Calculated properties

Q: What does DD-PBE0 on HSE06 geometries give for V_Si in 3C-silicon carbide (3C polytype, charge +1, spin 1/2, about C2v symmetry, nucleus: C with 4 Si at 1.89 to 1.90 Å, 5.43 Å from the atom with the most spin, mean of 4 alike) (remark: a lower, rearranged state exists; the state is in doubt; may be spin-contaminated)?
A: The isotropic ¹³C hyperfine coupling a is -7.42 MHz, the axial ¹³C hyperfine coupling b (A∥ = a + 2b) is -1.52 MHz and the net spin on the atom (in its Voronoi cell) is -0.013 electrons.

Task: estimate the PBEsol on HSE06 geometries result for a vacancy of C next to a vacancy of C in C (Fd-3m) (charge 0, spin 1, about C2 symmetry, nucleus: C with 3 C at 1.49 to 1.51 Å, 2.73 Å from the atom with the most spin, mean of 2 alike) (remark: the ground state is unsure; may be spin-contaminated).
Answer: isotropic ¹³C hyperfine coupling a 56.6 MHz, axial ¹³C hyperfine coupling b (A∥ = a + 2b) 13.7 MHz and net spin on the atom (in its Voronoi cell) 0.264 electrons